* amorphous InGaZnO4, O atom (bonded to 1 In and 3 Zn; 3.75 Å from the defect) at an O vacancy holding two H (charge +2; as one H on metal and a hydroxyl; the missing O was bonded to 1 Ga and 3 Zn; nearest metals Zn at 1.8 Å, Zn at 1.9 Å, Zn at 2.7 Å, Ga at 3.1 Å and In at 3.4 Å): DFT-r2SCAN (remark: such values missed their lab check; a learned potential made the glass) quadrupole coupling C_Q of ¹⁷O 2.75 MHz, field-gradient asymmetry η 0.25